r2SCAN+SOC run on HfZr2TiN4(110) (No. 99), t_film = 9.0 Å finished: E_vac − E_F = 2.02 eV
r2SCAN+SOC run on Au2SnBi(100) (No. 59), t_film = 8.8 Å finished: E_vac − E_F = 4.39 eV
HSE12s run on Zr4NbC4(001) (No. 87), t_film = 9.3 Å finished: E_vac − E_F = 3.38 eV
DFT (PBEsol) run on MnP-type FeAs (Pnma), (001) surface, 11.8 Å film (remark: not the ground state) finished: E_vac − E_F = 4.84 eV
r2SCAN meta-GGA run on InSn2(001) (No. 139), t_film = 7.4 Å finished: E_vac − E_F = 4.05 eV
DFT (PBEsol) run on Ga2TeS, Ge(Ga) defect (next to 1 Ga, 1 S and 2 Te) in a sheet, 1 out of 16 (remark: doubtful) finished: E_vac − E_F = 3.99 eV
r2SCAN+SOC run on NbW4Mo(010) (No. 35), t_film = 13.4 Å finished: E_vac − E_F = 4.76 eV
r2SCAN meta-GGA run on hexagonal ScRuSi(10-10), t_film = 17.8 Å finished: E_vac − E_F = 3.98 eV
r2SCAN+SOC run on YAuSi(11-20) (No. 187), t_film = 10.7 Å finished: E_vac − E_F = 4.16 eV
DFT (PBEsol) run on iridium(III) sulfide(010) (No. 60), t_film = 9.0 Å finished: E_vac − E_F = 5.30 eV
HSE06 hybrid DFT run on hexagonal FeGe (P6/mmm), (10-11) surface, 4.8 Å film finished: E_vac − E_F = 4.80 eV
r2SCAN+SOC run on Hf4InC2As(11-20) (No. 187), t_film = 5.0 Å finished: E_vac − E_F = 3.81 eV
r2SCAN meta-GGA run on AgCu2GaS4(010) (No. 31), t_film = 12.7 Å finished: E_vac − E_F = 5.66 eV
DFT (PBEsol) run on Au3Ag2In2(001) (No. 12), t_film = 12.9 Å finished: E_vac − E_F = 4.80 eV
r2SCAN+SOC run on Hf2Zn (I4/mmm), (100) surface, 11.2 Å film finished: E_vac − E_F = 3.67 eV
DFT (PBEsol) run on Co2Ni3(101) (No. 139), t_film = 9.7 Å finished: E_vac − E_F = 4.59 eV
DFT-LDA run on cobalt(II) telluride (No. 129), isolated sheet, 1L finished: E_vac − E_F = 4.32 eV
HSE06 hybrid DFT run on Ta2Pd3(110) (No. 139), t_film = 7.9 Å finished: E_vac − E_F = 4.24 eV
HSE06 hybrid DFT run on TaRh2, (001) thin film, approx. thickness 12 Å, Ni instead of the outermost Rh finished: E_vac − E_F = 3.81 eV
DFT-LDA run on Au2InSn, (100) thin film, film thickness ca. 8 Å, Miller–Bravais indices {11-20} in the underlying hexagonal lattice finished: E_vac − E_F = 4.67 eV
HSE06 hybrid DFT run on LaTaSi3, (11-20) thin film, approximately 9 Å thick, indexed in the ordered unit cell, with Ge on the outermost Si sites finished: E_vac − E_F = 4.31 eV
r2SCAN meta-GGA run on La2Cu3Si(10-10) (No. 194), t_film = 4.8 Å finished: E_vac − E_F = 2.42 eV
DFT-LDA run on U2SbN2 (I4/mmm), (101) surface, 10.9 Å film finished: E_vac − E_F = 2.52 eV
r2SCAN+D3(BJ) run on In2SSeTe (Cm), sheet, 3 layers (remark: doubtful) finished: E_vac − E_F = 5.19 eV
WC run on MgPt2Si2(010) (No. 12), t_film = 6.8 Å finished: E_vac − E_F = 4.71 eV
DFT (PBEsol) run on MoPd2(0001) (No. 166), t_film = 6.7 Å finished: E_vac − E_F = 4.33 eV
DFT (PBEsol) run on Co7Ge3 (C2/m), (100) surface, 12.0 Å film finished: E_vac − E_F = 4.78 eV
r2SCAN meta-GGA run on CaMg6Y2(11-20) (No. 191), t_film = 13.5 Å finished: E_vac − E_F = 3.74 eV
r2SCAN meta-GGA run on TiPt2CuAl2 (P2/m), (110) surface, 11.3 Å film finished: E_vac − E_F = 4.45 eV
r2SCAN meta-GGA run on MgRhSi2(010) (No. 63), t_film = 8.9 Å finished: E_vac − E_F = 3.53 eV
r2SCAN meta-GGA run on Zr2AlC(11-20) (No. 166), t_film = 6.6 Å finished: E_vac − E_F = 3.06 eV
TASK run on La2PdAl6(10-10) (No. 164), t_film = 15.7 Å finished: E_vac − E_F = 2.62 eV